optB88-vdW on rev-vdW-DF2 geometries run on pristine Pt(111), ordered monolayer of the carboxylic acid C7H6O2 (R-COOH → RCOO* + ½ H2, R = phenyl) (remark: this kind of calculation missed its lab check) finished: molecular areal density of lowest energy per molecule (candidates 3.75, 4.28 and 5) = 5.00 molecules/nm²
rev-vdW-DF2 run on OH-terminated α-cristobalite SiO2(101) with 4.9 single Si-OH groups per nm², band of the antisymmetric N-C stretch of CH3 bonded to N (mixed with the rock of CH3 bonded to N; 2 modes per cell) at the reacting site after the step O-SiMe3* + Sn(NMe2)4 → O-Sn(NMe2)3* + SiMe3(NMe2) (earlier: SiMe3(NMe2) binds at O-H and loses NMe2 as HNMe2), supercell cross-section 1.6 nm² (remark: the product may have lower forms) finished: average length of the stretching bonds = 1.463 Å
CCSD(T) with measured sublimation enthalpies and rev-vdW-DF2's formation energy of the solid run on the reaction TiCl4(g) + 12 SiH2I2(g) → TiSi2(s) + 6 SiI4(g) + 4 SiH3Cl(g) + 6 H2(g) finished: enthalpy of reaction at 298 K = -0.85 eV
DD-PBE0 + transition-state theory with r2SCAN prefactors run on missing oxygen atom in amorphous Ga-Zn oxide with an Ga-to-Zn atomic ratio of 1:2, average over sites (remark: a learned potential made the glass; not checked against measurements) finished: log10(rate/s⁻¹) at T = 100 °C, vacancy migration by the lowest-barrier single hop, charge +2 = 2.2, log10(rate/s⁻¹) at T = 250 °C, vacancy migration by the lowest-barrier single hop, charge +2 = 5.3, log10(rate/s⁻¹) at T = 400 °C, vacancy migration by the lowest-barrier single hop, charge +2 = 7.0
rev-vdW-DF2 run on N adlayer on the Rh(100) surface, cell cross-section 1.16 nm^2 (remark: the surface itself rearranges; at best metastable in rev-vdW-DF2; may be far too high, as forms that rebuild the surface were set aside) finished: work function Φ at 15.5 nm⁻² = 6.25 eV, average net Bader charge on each adsorbate at 15.5 nm^-2 = -0.68 e
ωB97X-D3(BJ) run on gas-phase protolysis Ta((CH3)3CN)(N(CH3)2)3 + HCOOH → Ta((CH3)3CN)(N(CH3)2)2(HCOO) + HN(CH3)2 finished: entropy change of the reaction at 298 K and 1 bar = -2.8 J/(mol K), ΔZPE_rxn = 5.1 kJ/mol
a mean-field microkinetic model on rev-vdW-DF2 (worse than guessing on published processes) run on ABC-type thermal ALD of W on W(110) (A = W(C6H6)2, B = O2, C = NH3), doses: 10 Pa for 2 s then 100 Pa for 10 s then 100 Pa for 10 s, with 5 s purges (remark: this model missed its lab check; the model has no sink for the precursor's carbon, so any that stays limits growth; saturation is unsure, as dense layers rebuild the surface; rests on which adsorbates are assumed to crowd each other; the precursor may go on decomposing, so the real window may end far lower; the film may be impure) finished: ALD window lower temperature limit, 50–400 °C scan = 400 °C
RPBE on rescaled r2SCAN geometries run on Re (P63/mmc), free-standing 0.48 nm thick (10-10) film, 4 atomic layers, both faces Re-terminated and cut 0.80 Å above the next layer (remark: this method missed its lab check on elements' work functions) finished: electron work function = 4.50 eV